Simulation summary

LAK on r2SCAN+rVV10 geometries predicts that Ta-doped 2H-MoS₂ (P63/mmc) with 2% of Mo sites substituted (3.7×10²⁰ cm⁻³) (layered bulk, neutral dopants in a periodic supercell, undoped r2SCAN+rVV10 lattice parameters, without SOC) (remark: the same calculation in HSE06 missed its lab check) has an optical m* for p-type carriers of 0.800 mₑ and an unscreened plasma energy ħω_p of 0.797 eV.

HSE06 on r2SCAN+rVV10 geometries gives 2H-WS₂ (P63/mmc) containing 2.3×10²¹ cm⁻³ substitutional P_S defects (6.25% of S sites) (layered bulk, neutral dopants in a periodic supercell, undoped r2SCAN+rVV10 lattice parameters, without SOC) (remark: this method missed its lab check) an optical m* for p-type carriers of 0.725 mₑ and an unscreened plasma energy ħω_p of 2.09 eV.